B2 YbIr, (110)-oriented surface, thickness t = 6.9 Å
functional: N12
work function: 3.3 eV

trigonal InAlBP3 (P3m1)
functional: PET-OMAD-S (machine-learned potential)
C44: 21.63 GPa
Poisson's ratio from the Hill-averaged bulk and shear moduli: 0.334
empirical Vickers hardness estimate: 4.788 GPa
aggregate compressional wave velocity V_P: 5.934 km s⁻¹
shear sound speed (polycrystalline): 2.964 km s⁻¹
Debye temperature from elastic constants: 372.1 K

Sc6Sn2N (Fm-3m), (111) surface, 10.3 Å film
functional: DFT-PBEsol
surface energy: 1.2 J/m²

orthorhombic CaCu2O3 (Pmmn), (100)-oriented surface, thickness t = 4.1 Å
functional: DFT-r2SCAN
ionization potential: 4.8 eV

3R-CuInO2, W_Cu, 1 in every 7 substituted
functional: SOGGA
substitution energy: 2.5 eV

tetragonal WCoGe2Si2 (P4/mmm), Ga_Si, dopant: Ga, 25%
functional: WC
density of states N(E) averaged over approximately E_F ± 0.4 eV: 0.285 states/eV per atom

Rb2AgRhCl6 (Fm-3m), (110) surface, 10.5 Å film
functional: vdW-DF
electron affinity (EA): 5.6 eV

rhombohedral Mg2In3 (R-3m), V_In (q = 0) (next to 6 In and 6 Mg), supercell of 35 atoms, under indium-rich conditions
functional: PET-MAD-S 1.6 (machine-learned potential)
remark: doubtful: it relaxed to a cell whose proportions differ from the given one's by over 8%
formation energy E_f: 0.8 eV